Simulation summary

r2SCAN and r2SCAN+rVV10 predicts that Ag2In2Te3S (space group C2) has a high-frequency dielectric constant ε∞ of 9.02, an ionic dielectric constant of 2.89, a refraction index of 3.00, a birefringence δ of 0.052, a reflectivity below the band gap of 0.251 and an electronic polarizability αe of 42.8 Å³ per formula unit.